First-principles data

Compound  Space group  System  Functional  Remark  Result
rhombohedral Sb2Te3  R-3m  Ru on Sb's site, with the pure elements as reservoirs  DFT-HSE06  an unsure finite-size correction; a hybrid suits this metal reservoir poorly; not checked against measurements  defect formation energy with E$_F$ halfway between the VBM and CBM -0.27 eV; stable charge state q at midgap E$_F$ -1 e; formation energy (charge -1, Fermi level at VBM) -0.06 eV
a-SiO$_2$ with 4.1 OH/nm²  -  etch step (*O)SiF3 + HF(g) + HF(g) → *OH + HF(g) + SiF4(g) (HF breaking the last Si-O back bond, with a second HF as the proton's relay; once the site has reacted with 1 HF), initial Si site coordination: 3 F at 1.56/1.57/1.57 Å + 1 O at 1.59 Å, A$_{cell}$ = 1.45 nm²  transition-state theory on rev-vdW-DF2//r²SCAN+rVV10  r2SCAN+rVV10 missed its lab check on barriers; one patch of a glass that a learned potential made; one site of one small amorphous model; the surface is metastable, as it has a lower form  log10 k$_{ads}$→TS (s⁻¹) at 25 °C, adsorbed state as reactant -9.4; log10 k$_{ads}$→TS (s⁻¹) at 250 °C, adsorbed state as reactant -0.3; log10 k$_{ads}$→TS (s⁻¹) at 600 °C, adsorbed state as reactant 4.5